Calculated properties

PBEsol+D3 gives ZnAsP in I212121 a mean electron mass of 0.21 m_e.
DFT (PBEsol) predicts that potassium gold sulfide (K₃AuS₂) in #155 has a mean electron mass of 0.54 m_e.
HSE06+D3 gives Sc₂H₂IBr₃ in #156 a mean electron mass of 1.53 m_e.
r2SCAN+D4 predicts that NiAs-type BaO in #194 ((101̄0) plane strained biaxially by -3%, remaining dimensions unchanged) (remark: doubtful) has a mean electron mass of 0.54 m_e. When unstrained BaO (phase not stated) is measured, the electron mass is 0.86 m_e (500 to 700 K, polaron, Hall mobility).
GLLB-SC gives lead bismuth oxide (PbBi₂O₆) in #162 (under an applied pressure of 7.5 GPa) a mean electron mass of 0.40 m_e.
HSE06 hybrid DFT predicts that TiIn₂Br₂I₄ in #12 (constrained to the In₂ZrBr₂I₄ lattice) has a mean electron mass of 1.46 m_e.
DFT (PBEsol) gives Cs2NaIrCl6 in Fm-3m a mean electron mass of 0.63 m_e.
HSEsol+SOC predicts that SrSiCl₆ in #225 (constrained to the BaSiCl₆ lattice) has a mean electron mass of 0.46 m_e.
r2SCAN meta-GGA predicts that potassium tin bromide (K₂SnBr₆) in #225 (constrained to the K₂SnCl₆ lattice) has a mean electron mass of 0.24 m_e.
r2SCAN meta-GGA gives CaLi4P2 in R-3m a mean electron mass of 0.45 m_e.
r2SCAN+D3(BJ) gives C₁₀H₈N₆ in #14 (shear strain of +3.38% between the [100] and [010] directions) a mean electron mass of 4.06 m_e.
DFT (PBEsol) gives BaSrGe2Se4 in P2/m (on the lattice of BaSrSn2Se4) a mean electron mass of 0.22 m_e.
HSE06 hybrid DFT gives TlLi₂ICl₂ in #121 a mean electron mass of 0.56 m_e.
WC gives Sr₂SiPtO₆ in #87 a mean electron mass of 1.02 m_e.
MS2 gives Ga₂AgCuS₃Te in #8 a mean electron mass of 0.12 m_e.
AM05 gives VSc₂PO₈ in #119 (under an applied pressure of 1.5 GPa) a mean electron mass of 1.46 m_e.